Calculated properties

Compound & Symmetry & System & Functional & Result \\
\hline
TiSi$_{4}$C$_{5}$ & Imm2 & neutral $\mathrm{V_{Ti}}$ center, 50-atom simulation cell & HSE & calculated largest spacing between adjacent energy levels near the Fermi level 1.599 eV; calculated occupied-unoccupied gap 1.599 eV; total spin magnetic moment of the cell 2 μB \\
KBiSSe & R3m & neutral Se vacancy, 28-atom cell & HSE12 & calculated largest spacing between adjacent energy levels near the Fermi level 1.805 eV; calculated occupied-unoccupied gap 1.805 eV \\
MgZn$_{3}$Se$_{2}$Te$_{2}$ & Cm & $\mathrm{P_{Te}}$ center (next to 2 Mg and 2 Zn), doped with 8.33% phosphorus & r²SCAN+D3(BJ)-ATM & calculated largest spacing between adjacent energy levels near the Fermi level 1.015 eV; calculated occupied-unoccupied gap 0.000 eV \\
CaZnHf2N4 & Cmcm & - & HSE & calculated largest spacing between adjacent energy levels near the Fermi level 1.613 eV; calculated occupied-unoccupied gap 1.613 eV \\
Ta$_{2}$Ru$_{3}$Si$_{2}$ & R3m & - & DD-r²SCANH & calculated largest spacing between adjacent energy levels near the Fermi level 0.654 eV; calculated occupied-unoccupied gap 0.654 eV \\
In$_{3}$Al$_{3}$As$_{2}$Sb$_{4}$ & Cm & neutral $\mathrm{V_{Al}}$ center (next to 2 As and 2 Sb), 36-atom simulation cell & r²SCAN & calculated largest spacing between adjacent energy levels near the Fermi level 0.607 eV; calculated occupied-unoccupied gap 0.000 eV \\
Sr3Bi2Se6 & R-3m & - & HSE06+D3(BJ) & calculated largest spacing between adjacent energy levels near the Fermi level 1.165 eV; calculated occupied-unoccupied gap 1.165 eV \\
YBiO$_{2}$F$_{2}$ & P$\bar{4}$m2 & neutral $\mathrm{Y_{Bi}}$ center, 24-atom simulation cell & DD-RSH-CAM & calculated largest spacing between adjacent energy levels near the Fermi level 4.932 eV; calculated occupied-unoccupied gap 4.932 eV \\
indium pyrosilicate & Fd$\bar{3}$m & $\mathrm{Ga_{Si}}$ center, site fraction 1/8 & B3PW91 & calculated largest spacing between adjacent energy levels near the Fermi level 2.967 eV; calculated occupied-unoccupied gap 0.000 eV; total spin magnetic moment of the cell 1 μB; maximum local spin moment 0.142 μB \\
Cd$_{2}$SnSe$_{4}$ & I$\bar{4}$ & - & DD-RSH-CAM & calculated largest spacing between adjacent energy levels near the Fermi level 2.056 eV; calculated occupied-unoccupied gap 2.056 eV \\
Cd$_{2}$HgZn$_{3}$S$_{6}$ & Pm & $\mathrm{Cl_{S}}$ center (site 4 of 6), doped with 16.7% chlorine & HSE & calculated largest spacing between adjacent energy levels near the Fermi level 1.290 eV; calculated occupied-unoccupied gap 0.000 eV \\
SnSi$_{3}$C$_{2}$Ge$_{2}$ & C2 & - & TM & calculated largest spacing between adjacent energy levels near the Fermi level 0.336 eV; calculated occupied-unoccupied gap 0.336 eV \\